First-principles data

orthorhombic Cu2Si2O5 (space group No. 63) | DFT-r2SCAN | ΔE_f -2.08 eV per atom